Compound  Symmetry  System  Theory  Remark  Result
beta-trisilicon tetranitride  -  point defect Sb_N, on N bonded to 3 Si at 1.74 Å on average, magnetization 0 μB per cell at charge -2 and 1 μB per cell at charge -3  HSE  it has rearranged away from the named sites; one charge is never the lowest (negative U); such barriers missed their lab check, and real ones can be far lower  Eb,n (classical, CC diagram, q = -2 before capture) 0.05 eV; Marcus barrier for electron capture in charge state -2 0.05 eV
the gas-phase dissociative electron attachment e⁻ + GaH(OEt) → GaH + OEt⁻  -  -  r2SCAN-D4//ωB97X-D3(BJ)  not checked against measurements  0 K thermochemical threshold energy 0.89 eV
interstitial H in amorphous InGaZnO4  -  mean over sites  HISS  a learned potential made the glass; not checked against measurements; leaves out levels buried in the valence band, so may be too shallow; some of its traps are shallow in r2SCAN, and may ionise in a larger cell  filled Kohn-Sham defect level relative to the conduction band minimum (charge -1, as a hydroxyl beside two trapped electrons) -1.36 eV
wurtzite zinc monoxide  -  point defect Mn_Zn, charge +1, spin 2, about Cs symmetry, nucleus: O with 1 Mn at 1.89 Å and 3 Zn at 2.00 to 2.06 Å, 1.89 Å from the atom with the most spin, mean of 2 alike  PBEsol on HSE06 geometries  -  isotropic ¹⁷O hyperfine constant A_iso -6.58 MHz; anisotropic part b of the ¹⁷O hyperfine interaction (A∥ = a_iso + 2b) 2.90 MHz; ¹⁷O quadrupole coupling constant -1.64 MHz; Voronoi atomic spin population ρ 0.080 electrons
CH3CH(CH)NC(CH3)NCH(CH3)CH3 on the mixed aluminum/cobalt-terminated CoAl (110) surface  -  -  RPBE//rev-vdW-DF2  the same calculation in rev-vdW-DF2 missed its lab check; the program warned about an electronic state  formation energy w.r.t. CH4(g) + NH3(g) + H2(g) 9.49 eV
an O vacancy with added 2 H near the interface of amorphous SiO2 on amorphous InGaZnO4  -  1.6 Å into the amorphous SiO2 from interface 1  r²SCAN  one site in one model; includes a wider rearrangement of the stack; its depth differs with its charge; not checked against measurements  binding energy of 2 H atoms relative to separate interstitials 4.1 Å into amorphous SiO2 (positive if bound), Fermi level at the amorphous InGaZnO4 conduction-band edge 1.52 eV
Mg-Zr co-doped wurtzite GaN with 16.7% Mg and 16.7% Zr on the cation sites  -  (0001) growth plane, -2% biaxial strain, disorder represented by a single quasi-random Ga32Mg8Zr8N48 supercell  GGA-PBEsol  not checked against measurements  open-circuit longitudinal sound velocity along the c axis 7.19 km/s
Cl-covered Si(001)-2×1  -  band of the antisymmetric Si-Cl stretch of Cl bonded to Si (2 modes per cell) at the reacting site after the step SiCl2(g) + Cl* → SiCl3* (at a surface Ge atom next to Si), 2.4 nm² cell  r2SCAN+rVV10  the product may have lower forms  lowest harmonic normal-mode frequency within the band 581 cm-1; highest harmonic frequency in the band 593 cm-1; harmonic vibrational wavenumber for light polarised along the surface normal 581 cm-1; harmonic wavenumber ν̃ probed by an in-plane electric field 589 cm-1
a free-standing (11-20) film of 6 cation layers cut from α (corundum, R-3c) Ga2O3  -  indexed on a 5.0 × 5.0 × 13.4 Å cell, with 2 H2O taken up on each face per 39 Å² cell  one-shot HSE06 on r2SCAN+rVV10 orbitals and geometries  not checked against measurements; sensitive to the arrangement of H; the k-mesh can miss a band edge  average ionization potential of the two surfaces 7.36 eV; mean electron affinity of the two faces 2.69 eV; computed energy band gap (counting any surface states) 4.7 eV
(21-30) 180° domain wall in wurtzite MgS  -  IDB* with kinks 2.5 u.c. apart, migration step = shift of the existing kinks, +3% biaxial strain ⊥ c  GGA-PBEsol  not checked against measurements  EDW 67.4 mJ/m²; activation energy per unit area for moving the entire domain wall one step 36.3 mJ/m²; polarization difference across the domain wall 91.9 μC cm⁻²
clean Si(001)-(2×1)  -  reaction SiH4(g) → SiH3* + H* (dissociative adsorption; SiH3 goes to the P atom and H to the Si atom) at the two atoms of one dimer (bare Si and bare P), 2.36 nm² simulation cell  transition-state theory on HSE06-D3(BJ)//r2SCAN+rVV10  r2SCAN+rVV10 missed its lab check on barriers; its electronic state is in doubt  decadic logarithm of the rate per available site in 1/s, from the gas phase over the barrier, at 1 Torr and 400 °C 1.8; decadic logarithm of the rate per available site in 1/s, from the gas phase over the barrier, at 1 Torr and 600 °C 2.1; decadic logarithm of the rate per available site in 1/s, from the gas phase over the barrier, at 1 Torr and 800 °C 2.4; decadic logarithm of the rate per available site in 1/s, from the gas phase over the barrier, at 1 Torr and 1000 °C 2.6
the reaction Ni(iPr-amd)2* → Ni(iPr-amd)* + iPr-amd* on Ni/Si-terminated NiSi(111) precovered with 2.6 H per nm²  -  1.54 nm² cell, iPr-amd: N,N'-diisopropylacetamidinate  optB88-vdW//rev-vdW-DF2  the same calculation in rev-vdW-DF2 missed its lab check on clean surfaces' barriers; the layer rearranges into a higher form than its reference, and a lower one may exist  ETS relative to the gas-phase reactant -3.69 eV; coverage-induced shift of the transition-state energy from its clean-surface value, both relative to the gas phase -0.80 eV
amorphous 1:3:6 indium-gallium-zinc oxide  -  O atom (bonded to 1 Ga and 2 Zn; 3.09 Å from the defect) at interstitial H (charge +1; as a hydroxyl; nearest metals Zn at 2.4 Å, Ga at 2.5 Å, Zn at 2.6 Å, Zn at 2.8 Å and Zn at 2.9 Å)  r²SCAN  such values missed their lab check; a learned potential made the glass  electric quadrupole coupling constant C_Q of the O-17 nucleus 3.87 MHz; electric field gradient asymmetry parameter 0.73
amorphous Ga-Zn oxide (Ga:Zn = 2:1)  -  O atom (bonded to 3 Ga; to 2 Ga and 1 Zn without the defect; 4.00 Å from the defect) at an O vacancy holding one H (charge +1; as H on metal; the missing O was bonded to 2 Ga and 1 Zn; nearest metals Ga at 1.8 Å, Zn at 2.2 Å, Ga at 2.8 Å, Ga at 3.1 Å and Ga at 3.3 Å)  r²SCAN  not checked against measurements; a learned potential made the glass; without the cell's charged background, about 0.2 eV higher per unit of positive charge; with the core hole its sign may differ  O 1s BE shift (initial state only) vs. mean O BE of the defect-free film 0.40 eV; O 1s binding energy shift in the initial-state approximation, relative to the same atom without the defect -0.48 eV
hafnium(III) nitride  Fm-3m, No. 225  Au diffusion via vacancies, replacing hafnium, with a hafnium-site vacancy as its partner  optB86b-vdW on r2SCAN geometries  not checked against measurements; activation energies built on it missed their lab check  migration barrier in all three dimensions 4.09 eV; E_saddle,max (solute hops) − E_min (solute–vacancy pair) 4.09 eV
Ca-doped polar orthorhombic HfO2 (Pca2₁) with Ca on 3.12% of cation sites and charge-compensating vacancies on 1.56% of O sites  -  (001) layer under equibiaxial strain of +3%, one Hf31CaO63 special quasi-random cell, domain-wall-free switching with interchange of spacer and polar sublayers  HSE06 on r2SCAN+rVV10 geometries  not checked against measurements; the path passes a structure below both polar states; may be too low, as this method's own top may lie elsewhere  polarisation switching barrier 3.2 meV per formula unit